amorphous Sc0.8Nb0.2O1.7 on GaN | r²SCAN with hybrid band edges (remark: a learned potential made the glass; this method failed a lab check: barrier for electrons) | conduction band step from GaN to Sc0.8Nb0.2O1.7 1.39 eV
trigonal PtSe2(0001)/trigonal CaIr2P2(0001) Schottky contact | r²SCAN+rVV10 with HSE06 band edges (remark: this method failed a lab check: a barrier's change between two metals on one substrate) | n-type Schottky barrier 0.389 eV | p-type Schottky barrier 0.282 eV
I4/mcm Ta5Si3(110) on I-42d CuInTe2(110) | r²SCAN+rVV10 with HSE06 band edges (remark: this method failed a lab check: a barrier's change between two metals on one substrate) | n-type Schottky barrier 0.850 eV | p-type Schottky barrier -0.0184 eV
film of a-Ta0.6Si0.4O2.3 on 4H-SiC | r²SCAN with hybrid band edges (remark: a learned potential made the glass; this method failed a lab check: barrier for electrons) | conduction band step from 4H-SiC to Ta0.6Si0.4O2.3 0.847 eV
orthorhombic W2C(010)/monoclinic InTaO4(010) Schottky contact | r²SCAN+rVV10 with HSE06 band edges (remark: this method failed a lab check: a barrier's change between two metals on one substrate) | n-type Schottky barrier 1.23 eV | p-type Schottky barrier 4.13 eV
Er5Si3 on Si(001) | r²SCAN with HSE06 band edges (remark: 4f levels left out) | n-type Schottky barrier 0.238 eV | p-type Schottky barrier 0.881 eV
hexagonal ZrB2(11-20)/orthorhombic YAlO3(001) Schottky contact | r²SCAN+rVV10 with HSE06 band edges (remark: this method failed a lab check: a barrier's change between two metals on one substrate) | n-type Schottky barrier 2.85 eV | p-type Schottky barrier 4.51 eV
P4/nmm TaMoN(001) on F-43m CdTe(100) | r²SCAN+rVV10 with HSE06 band edges (remark: this method failed a lab check: a barrier's change between two metals on one substrate) | n-type Schottky barrier -0.226 eV | p-type Schottky barrier 1.52 eV
trigonal TiTe2(0001)/orthorhombic Ag2BaSnSe4(001) Schottky contact | r²SCAN+rVV10 with HSE06 band edges (remark: this method failed a lab check: a barrier's change between two metals on one substrate) | n-type Schottky barrier 0.784 eV | p-type Schottky barrier 0.0891 eV
cubic Nb3Sn(100)/orthorhombic GeAsSe(001) Schottky contact | r²SCAN+rVV10 with HSE06 band edges (remark: this method failed a lab check: a barrier's change between two metals on one substrate) | n-type Schottky barrier 1.65 eV | p-type Schottky barrier 0.632 eV
rhombohedral Ni3S2(10-11)/orthorhombic Sr3P4(110) Schottky contact | r²SCAN+rVV10 with HSE06 band edges (remark: this method failed a lab check: a barrier's change between two metals on one substrate) | n-type Schottky barrier 0.434 eV | p-type Schottky barrier 1.07 eV
Cu(111) deposited on zircon-type YVO4(100) | r²SCAN+rVV10 with HSE06 band edges | n-type Schottky barrier 0.449 eV
P63/mmc Zn(0001) on Fm-3m Na2S(110), fit 2 | r²SCAN+rVV10 with HSE06 band edges (remark: this method failed a lab check: a barrier's change between two metals on one substrate) | n-type Schottky barrier 0.992 eV | p-type Schottky barrier 2.59 eV
hexagonal LaGa2(10-11)/orthorhombic PbZrO3(100) Schottky contact | r²SCAN+rVV10 with HSE06 band edges (remark: this method failed a lab check: a barrier's change between two metals on one substrate) | n-type Schottky barrier 1.44 eV | p-type Schottky barrier 2.10 eV
cubic ZrN(100)/trigonal HfS2(0001) Schottky contact | r²SCAN+rVV10 with HSE06 band edges (remark: this method failed a lab check: a barrier's change between two metals on one substrate) | n-type Schottky barrier 0.219 eV | p-type Schottky barrier 1.63 eV
Ag(111) deposited on rock salt-type LiF(001) | r²SCAN+rVV10 with HSE06 band edges | n-type Schottky barrier 6.23 eV